## KNaSb₂S₄ [P1]
r²SCAN+rVV10 results
V/N: 25.9 Å³ per atom